At the HSE06+D3(BJ) level, an O dangling bond (backed by one Hf) with added H near the interface of amorphous HfO2 on monolayer WSe2 (1.3 Å into the amorphous HfO2 from interface 1) (remark: one site in one model; a lower structure may be missing; not checked against measurements) shows a binding energy (positive if bound) relative to interstitial H 5.3 Å into the amorphous HfO2 (Fermi level at the VBM of monolayer WSe2) of 2.06 eV, a binding energy (positive if bound) relative to interstitial H 5.3 Å into the amorphous HfO2 (Fermi level at mid-gap of monolayer WSe2) of 2.36 eV and a binding energy (positive if bound) relative to interstitial H 5.3 Å into the amorphous HfO2 (Fermi level at the CBM of monolayer WSe2) of 1.89 eV.